Crystal; Space group; System; Method; Remark; Result
ordered Hf0.5Zr0.5O2; Cmmm, #65; In on the Hf site, using elemental reference phases for the atomic chemical potentials; DFT-HSE06; "a lower state may be missing; a hybrid suits this metal reservoir poorly; not checked against measurements"; "defect formation energy E^f for a mid-gap Fermi level 6.26 eV; equilibrium charge state for a mid-gap Fermi level -1 e; ΔE_f(q = +1) with the Fermi energy at the VBM 8.31 eV; ΔE_f(q = 0) with the Fermi energy at the VBM 8.51 eV; ΔE_f(q = -1) with the Fermi energy at the VBM 8.92 eV"
amorphous InGaZnO4 of low density (5.24 g/cm³); -; "In atom (neighbours O at 2.06, 2.06, 2.08 and 2.12 Å; nearest metal Zn at 3.17 Å; 3.74 Å from the defect) at an O vacancy (charge +1; the missing O was bonded to 1 In, 1 Ga and 1 Zn; nearest metals Ga at 1.5 Å, Zn at 2.0 Å, In at 2.4 Å, Zn at 3.0 Å and In at 3.6 Å)"; HSE06 on r2SCAN geometries; "a learned potential made the glass; this form is never the stable one in HSE06"; "s-projected atomic spin population (PAW sphere) 0.003 electrons; on-site p spin magnetisation within the PAW radius 0.002 electrons; spin-up minus spin-down d occupation in the atom's PAW sphere 0.001 electrons"
atomic F adsorbed on Al-terminated θ-CuAl2(001) precovered with 10.9 F per nm²; -; lateral cell area: 1.46 nm²; RPBE//rev-vdW-DF2; "the same calculation in rev-vdW-DF2 missed its lab check on clean surfaces; the surface itself rearranges; the layer has a lower arrangement that the search missed; the search may have missed a lower arrangement of the layer; may include a further rebuilding of the surface"; "ΔE_ads (negative for stable adsorption) -5.79 eV; ΔE_ads relative to the clean surface (positive = weaker adsorption) -0.55 eV"
baddeleyite (ZrO2); -; Ti on the Zr site, charge +2, spin 1, about C1 symmetry, nucleus: Ti with 7 O at 1.89 to 2.17 Å, part of the defect, 2.11 Å from the atom with the most spin; DD-PBE0 on HSE06 geometries; "transition-metal guests' couplings missed their lab check; a lower, rearranged state exists; the orbital term is left out, and may be large"; dipolar hyperfine constant T for ⁴⁷Ti (A∥ = a_iso + 2T) -0.09 MHz
the gas-phase dissociative ionization e⁻ + OsOCl → OsO⁺ + Cl + 2 e⁻; -; -; PBE0-D3(BJ)//ωB97X-D3(BJ); "not checked against measurements; a ground state's spin is unsure"; thermochemical threshold at 0 K 13.35 eV
isolated system of one neutral titanium atom and one neutral tungsten atom; -; lowest state found, impact parameter b = 0, vs. E_cm; scalar-relativistic MP2; not checked against measurements; "minimum approach distance at an energy of 300 eV 0.833 Å; minimum approach distance at an energy of 1000 eV 0.620 Å; minimum approach distance at an energy of 3000 eV 0.4447 Å"
(100) face of molybdenum with one carbon atom incorporated substitutionally in its first atomic layer; -; structural relaxation displaces carbon from the site; r2SCAN+rVV10 on rescaled rev-vdW-DF2 geometries; "the same calculation in rev-vdW-DF2 missed its lab check on pure metals; metastable, as the impurity lies lower away from the site"; "E_sub (C from CH4(g) − 2 H2(g), Mo to Mo(s)) 1.04 eV; segregation energy ΔE_seg referenced to a like site 4.6 Å beneath the surface (negative values favour this site) -3.13 eV"
amorphous MoO3 with an OH density of 4.1 nm⁻², as a model of native Mo oxide; -; reaction O-H* + Mo(NtBu)2(NMe2)2 → O-Mo(NtBu)2(NMe2)* + HNMe2 (Mo(NtBu)2(NMe2)2 = bis(tert-butylimido)bis(dimethylamido)molybdenum), slab cell with a surface area of 1.46 nm²; optB88-vdW//r2SCAN+rVV10; "not checked against measurements; one patch of a glass that a learned potential made"; "ΔE_rxn (separated reactants → adsorbed products) -2.32 eV; reaction energy between isolated reactants and isolated products -1.54 eV; reaction energy for desorption of the gaseous product 0.78 eV"